Computed values

We ran PBE+D3(BJ) on MoReS$_{3}$Se (space group Pmm2) (+2.4% shear deformation between [001] and [100]) and found that its mean distance to the closest neighbouring atom is 2.409 Å, its minimum first-shell distance around Se is 2.521 Å and its first-shell Se bond distance (max.) is 2.542 Å. We ran DFT (PBEsol) on HgAlGaS$_{4}$ (space group P2) (+1.5% shear deformation between [010] and [100]) and found that its mean distance to the closest neighbouring atom is 2.309 Å, its minimum first-shell distance around Hg is 2.536 Å and its first-shell Hg bond distance (max.) is 2.547 Å. We ran DFT (r2SCAN) on Zn2SnO4 (space group Pbam) (+1% biaxial strain in the (001) plane, other dimensions held) and found that its mean distance to the closest neighbouring atom is 1.969 Å, its minimum first-shell distance around O is 1.942 Å and its first-shell O bond distance (max.) is 2.143 Å. When PtCu$_{2}$ (space group C2/m) (at the lattice parameters of PtNi$_{2}$) is calculated with DFT (PBE), the mean distance to the closest neighbouring atom is 2.530 Å and the mean bond length between the Cu site and its 12 nearest neighbours is 2.606 Å. When a freestanding sheet of NiO (uniaxial ΔL/L$_{0}$ = -0.8% along the in-plane direction orthogonal to a shortest lattice vector) is calculated with DFT (PBE), the mean distance to the closest neighbouring atom is 1.914 Å, the thickness excluding van der Waals radii is 0.000 Å, the minimum first-shell distance around O is 1.914 Å, the first-shell O bond distance (max.) is 1.914 Å and the in-plane strain perpendicular to the loading direction is 0.418 %. We ran DFT (PBEsol) on Au4OS (space group P-43m) (remark: doubtful) and found that its mean distance to the closest neighbouring atom is 2.084 Å, its a-axis lattice constant is 4.940 Å and its first-shell ⟨d⟩ at the Au site is 2.056 Å. When Co$_{3}$Au$_{3}$Sn$_{2}$ (space group R-3m) (at the lattice parameters of Co$_{3}$Cu$_{3}$Sn$_{2}$) is calculated with DFT (PBEsol), the mean distance to the closest neighbouring atom is 2.418 Å and the mean bond length between the Au site and its 14 nearest neighbours is 2.818 Å. When Zn$_{2}$As$_{2}$O$_{7}$ (space group C2/m) (at the lattice parameters of Zn$_{2}$V$_{2}$O$_{7}$) is calculated with DFT (PBE), the mean distance to the closest neighbouring atom is 1.772 Å and the mean bond length between the As site and its 4 nearest neighbours is 1.729 Å. When TiVO$_{4}$ (space group Pnc2) (uniaxial strain ∥ [001]: -3%, transverse dimensions constant) is calculated with DFT (r2SCAN), the mean distance to the closest neighbouring atom is 1.859 Å, the minimum first-shell distance around V is 1.861 Å and the first-shell V bond distance (max.) is 1.975 Å. We ran DFT (PBEsol) on Ga$_{2}$Al$_{3}$As$_{3}$Sb$_{2}$ (space group R3m) ((11-20) plane strained biaxially by +3%, remaining dimensions unchanged) and found that its mean distance to the closest neighbouring atom is 2.559 Å, its minimum first-shell distance around As is 2.512 Å and its first-shell As bond distance (max.) is 2.586 Å. Measurements on Ba3PbO (Pm-3m) find a = 5.459 Å (antiperovskite). We ran DFT (r2SCAN) on inverse perovskite Ba3PbO (space group Pm-3m) and found that its mean distance to the closest neighbouring atom is 2.970 Å, its a-axis lattice constant is 5.486 Å and its mean bond length between the Ba site and its 2 nearest neighbours is 2.743 Å. When a sheet of WMoO6 (-0.8% biaxial strain in its plane) is calculated with DFT (PBE), the mean distance to the closest neighbouring atom is 1.785 Å, the thickness excluding van der Waals radii is 6.510 Å, the minimum first-shell distance around W is 1.706 Å and the first-shell W bond distance (max.) is 2.008 Å. We ran DFT (PBE) on wurtzite MgTe ((0001) plane strained biaxially by +1.5%, remaining dimensions unchanged) and found that its mean distance to the closest neighbouring atom is 2.843 Å, its minimum first-shell distance around Te is 2.843 Å and its first-shell Te bond distance (max.) is 2.848 Å. We ran DFT (PBEsol) on a sheet of TiVSe2Te2 (-2% biaxial strain in its plane) and found that its mean distance to the closest neighbouring atom is 2.546 Å, its thickness excluding van der Waals radii is 3.389 Å, its minimum first-shell distance around Ti is 2.479 Å and its first-shell Ti bond distance (max.) is 2.755 Å. When RbCuTiN2 (space group P-4m2) (+1.6% biaxial strain in the (110) plane, other dimensions held) is calculated with DFT (PBEsol), the mean distance to the closest neighbouring atom is 2.208 Å, the minimum first-shell distance around Ti is 2.020 Å and the first-shell Ti bond distance (max.) is 2.020 Å. We ran DFT (PBE) on SnSi$_{3}$Ge$_{4}$ (space group R3m) ((0001) plane strained biaxially by -2.25%, remaining dimensions unchanged) and found that its mean distance to the closest neighbouring atom is 2.422 Å, its minimum first-shell distance around Sn is 2.546 Å and its first-shell Sn bond distance (max.) is 2.650 Å.